(101) face of low cristobalite (SiO2) bearing 4.9 Cl atoms per nm², etch step (*O)3SiCl + HF(g) + NH3(g) → (*O)2SiClF + *OH + NH3(g) (HF breaking the Si-O back bond, with NH3 as the proton's relay), 1.63 nm² cell | r2SCAN+rVV10 (remark: not checked against measurements; a better way to the gas may need less) | desorption energy of the gaseous product: 0.69 eV